Simulation summary

rVV10 gives the (11-20) surface of Hg2Zn3S5 (R3m) (7.8 Å film) an E_vac − E_VBM of 5.95 eV.

vdW-DF2 gives a TaVO5(010) slab (P2_1/m, #11) (7.5-Å-thick slab) an E_vac − E_VBM of 6.84 eV.

vdW-DF-cx gives the (11-20) facet of LiCl (lithium chloride) (P6_3mc, #186) (9.8-Å-thick slab) an E_vac − E_VBM of 7.43 eV.

revPBE+D3 predicts that the (010) surface of GaAlN2 (Cm) (4.8 Å film) has an E_vac − E_VBM of 5.28 eV.

LDA gives an isolated sheet of BiSbS3 (Cm, #8) (3 layers thick) (remark: doubtful) an E_vac − E_VBM of 6.28 eV.

r²SCAN predicts that a (110)-cut slab of TiSnS4 (thickness ≈ 8 Å, indices referred to the ordered cell, Se substituted for the outermost S) has an E_vac − E_VBM of 6.29 eV.

r²SCAN gives the (001) facet of moganite (silicon(IV) oxide) (3.4-Å-thick slab) an E_vac − E_VBM of 8.77 eV. In experiments on SiO2 (amorphous), the ionisation energy is 9.4 eV.

r²SCAN gives an isolated sheet of Sn4S2TeSe an E_vac − E_VBM of 4.23 eV.

PBEsol gives an indium monoantimonide-I(110) slab (4.6-Å-thick slab) an E_vac − E_VBM of 4.81 eV. When the (110) surface of InSb (F-43m) is measured, the ionisation energy is 4.77 eV (single crystal, (110) face, 300 K, p-type, 5e14 cm-3, photoelectric emission).

RPBE gives an ordered AlP0.5As0.5(11-20) slab (R3m, #160) (7.9-Å-thick slab) an E_vac − E_VBM of 5.49 eV.

PBE+D3(BJ) predicts that zinc substituting for mercury (site 2 of 2) in a sheet of Hg6Si2O7 (dopant: Zn, 16.7%) has an E_vac − E_VBM of 5.47 eV.

rVV10 predicts that a (10-10)-cut slab of CdSe (cadmium(II) selenide) (about 8 Å thick, with tellurium in place of the outermost selenium) has an E_vac − E_VBM of 5.16 eV.